reaction Ru(C2H5)Cp(CO)2* → RuCp(CO)2* + C2H5* on Ru(10-15) precovered with 8.9 O per nm², 1.69 nm² cell | rev-vdW-DF2 (remark: this method missed its lab check on clean surfaces' barriers; the layer has a lower arrangement that the search missed; the program warned about an electronic state; the layer rearranges into a higher form than its reference, and a lower one may exist; the search may have missed a lower arrangement of the layer) | ETS relative to the gas-phase reactant: -0.80 eV
reaction Mo(PhMe)2* → Mo(cyclo[C(CH2)CHCHCHCHCH])(PhMe)* + H* on Mo(110) precovered with 1.1 PhMe per nm², 1.75 nm² cell | rev-vdW-DF2 (remark: this method missed its lab check on clean surfaces' barriers; the barrier may be far too high, as the path may not begin at the reactant's lowest pose; any barrier to entering the layer is left out) | ETS relative to the gas-phase reactant: -1.30 eV